Computed values

formula & space group & system & theory & mean distance to the nearest neighbour [Å] & distance between the film's outermost nuclei [Å] & shortest distance between two atoms [Å] \\
\hline
Ir4 Mo5 Rh1 & P4/mmm & (110)-oriented surface, film thickness 5.8 Å & DFT-r2SCAN & 2.684 & 3.843 & 2.668 \\